Within DFT (r2SCAN), ordered Cd0.25Hg0.75Te [Pmn21, orthorhombic] ((001)-plane biaxial strain: -2.25%) (remark: doubtful: the gap is so narrow that the bands may be crossed or inverted) is found to have a theoretical smallest direct gap of 0.043 eV.